Calculated properties

InGaZnO4 in a low-density amorphous state at 5.24 g/cm³, O atom (bonded to 3 Zn; 2.94 Å from the defect) at an O vacancy holding one H (charge -1; as H on metal; the missing O was bonded to 1 In, 1 Ga and 1 Zn; nearest metals Ga at 1.8 Å, Zn at 2.1 Å, In at 2.3 Å, Zn at 2.9 Å and Zn at 3.2 Å) by r2SCAN (remark: not checked against measurements; a learned potential made the glass; it may ionize in a larger cell; metals trap two of the electrons, and in HSE06 such forms are almost never as stable as charge +1; without the cell's charged background, about 0.2 eV higher per unit of positive charge; with the core hole its sign may differ) => O 1s XPS binding energy shift (initial-state approximation) referenced to the mean of all O sites in the defect-free film -0.28 eV, change in the atom's initial-state O 1s binding energy on introducing the defect 0.15 eV